a single platinum adatom at an A-type step, with its square microfacet, on Os(0001) was studied in transition-state theory on r2SCAN+rVV10 (remark: this method missed its lab check on barriers), where its rate constant k(25 °C) per path for descent of the step by hopping equals 91000 s⁻¹, its rate constant k(100 °C) per path for descent of the step by hopping equals 2.6e+06 s⁻¹, its rate constant k(250 °C) per path for descent of the step by hopping equals 1.2e+08 s⁻¹ and its rate constant k(400 °C) per path for descent of the step by hopping equals 1e+09 s⁻¹. Ag adatom at a close-packed Pt(100) step was studied in transition-state theory on PBEsol with r2SCAN+rVV10's prefactor (remark: the same calculation in r2SCAN+rVV10 missed its lab check on barriers), where its rate constant k(25 °C) per path for descent of the step by hopping equals 10 s⁻¹, its rate constant k(100 °C) per path for descent of the step by hopping equals 2000 s⁻¹, its rate constant k(250 °C) per path for descent of the step by hopping equals 800000 s⁻¹ and its rate constant k(400 °C) per path for descent of the step by hopping equals 2.2e+07 s⁻¹.